Calculated properties

monoclinic Y2S3 (C2/m) by PET-OMat-S (machine-learned potential) (remark: without LO-TO splitting) → highest zone-center phonon 300 cm⁻¹
trigonal BaPdBiO6 (P312), same cell size and shape as BaPdSbO6 by DFT (r2SCAN) → lowest optical phonon at the zone centre (negative if imaginary) 91.31 cm⁻¹